First-principles data

Crystal; Symmetry; Theory; Result
Ba₂Rh₂Si; C2/c; DFT-r2SCAN; "5p orbital population per Ba atom (occupied states) 5.9; centroid of the occupied Ba 5p PDOS (E_F = 0) -13.74 eV; 4d orbital population per Rh atom (occupied states) 8.7; centroid of the occupied Rh 4d PDOS (E_F = 0) -2.14 eV; 3p orbital population per Si atom (occupied states) 3.0; centroid of the occupied Si 3p PDOS (E_F = 0) -3.13 eV"
Rb₂AgCoO₄; Amm2; r²SCAN+U; "2p orbital population per O atom (occupied states) 5.0; band center ε_2p − E_VBM of occupied O states -2.05 eV"
C₅H₄ClNO; Fdd2; r²SCAN+rVV10; "2p orbital population per N atom (occupied states) 3.6; band center ε_2p − E_VBM of occupied N states -4.29 eV; 3p orbital population per Cl atom (occupied states) 5.1; band center ε_3p − E_VBM of occupied Cl states -3.19 eV"
UBr₂F₂; C2/m; r²SCAN+rVV10; "2p orbital population per F atom (occupied states) 5.4; band center ε_2p − E_VBM of occupied F states -5.62 eV"
CaPdUO6; P-31c; DFT-r2SCAN; "4d orbital population per Pd atom (occupied states) 7.8; band center ε_4d − E_VBM of occupied Pd states -3.92 eV; 6d orbital population per U atom (occupied states) 1.6; band center ε_6d − E_VBM of occupied U states -3.79 eV; 5f orbital population per U atom (occupied states) 2.5; band center ε_5f − E_VBM of occupied U states -2.06 eV"
C₁₈H₂₄N₆NiS₄; C2; r²SCAN+rVV10; "2p orbital population per C atom (occupied states) 2.8; band center ε_2p − E_VBM of occupied C states -5.86 eV; 3p orbital population per S atom (occupied states) 4.0; band center ε_3p − E_VBM of occupied S states -3.50 eV"
Ca₂Ir₃CuGe₄; P4̄m2; DFT-r2SCAN; "5d orbital population per Ir atom (occupied states) 8.2; centroid of the occupied Ir 5d PDOS (E_F = 0) -3.05 eV; 3d orbital population per Cu atom (occupied states) 9.7; centroid of the occupied Cu 3d PDOS (E_F = 0) -3.49 eV; 4s orbital population per Ge atom (occupied states) 1.5; centroid of the occupied Ge 4s PDOS (E_F = 0) -9.41 eV"
Ba7Sn(BO3)6; R-3; DFT-r2SCAN; "2p orbital population per B atom (occupied states) 1.1; band center ε_2p − E_VBM of occupied B states -3.86 eV; 2p orbital population per O atom (occupied states) 5.1; band center ε_2p − E_VBM of occupied O states -2.31 eV"